According to DFT (r2SCAN), Bi1 Cu1 O2 (C2/m, monoclinic) has a dE_g/dP of -27.7 meV/GPa, a calculated volume deformation potential of the band gap aV of 1.39 eV, a calculated direct band gap deformation potential ∂Eg,dir/∂ln V of 0.35 eV and a bulk modulus of 50.2 GPa.